We ran r²SCAN on MnNi2 (Immm) and found that its ΔEf is -0.13 eV atom⁻¹.
When Mn2Al (I4/mmm) is calculated with OFR2, the volume is 11.2 Å3/atom.
When HgBH3Te (I-4) is calculated with r2SCAN+rVV10, the ΔEf is 0.00 eV atom⁻¹.
When Ge2C (C2/m) is calculated with r²SCAN, the net spin moment is 0.00 μB per atom.